cubic Cs2SeBr6 (space group Fm-3m); r2SCAN+rVV10; electron density of states mass 1.0 m_e; effective density of conduction states at 300 K 2.6e+19 per cm³; distance to the next conduction band 1.09 eV; hole mass 1.7 m_e; hole density of states mass 6.7 m_e; effective density of valence states at 300 K 4.4e+20 per cm³
cubic ScUF6 (space group Fm-3m); r2SCAN+U; energy above hull 91 meV/atom; density 4.00 g/cm³
Sr2MgP2 (space group Ibam); r2SCAN+rVV10; electron density of states mass 0.47 m_e; effective density of conduction states at 300 K 8.1e+18 per cm³; distance to the next conduction band 0.06 eV; hole mass 0.58 m_e; hole density of states mass 0.75 m_e; effective density of valence states at 300 K 1.6e+19 per cm³
orthorhombic Pt2Cu5Zn (space group Pbam); r²SCAN; states at the Fermi level per eV per atom of its element (Pt 5d) 0.17; states at the Fermi level per eV per atom of its element (Cu 3d) 0.078; states at the Fermi level per eV per atom of its element (Zn 3d) 0.005